First-principles data

indium iron fluoride InFeF3 (space group Pm-3m), Cr substituting for Fe (Cr_Fe), 1-in-7 replacement
functional: DFT (PBEsol)
length of lattice vector a: 4.131 Å
average nearest-neighbor distance at the 6-coordinate dopant site: 1.941 Å
volume change per atom: -0.094 %

In5Ga3TeSe7 (space group Pm), neutral Ga-on-Se antisite (Ga_Se) (site 4 of 7), 32-atom supercell, elemental reference states
functional: r²SCAN+D3(BJ)
defect formation energy: 3.33 eV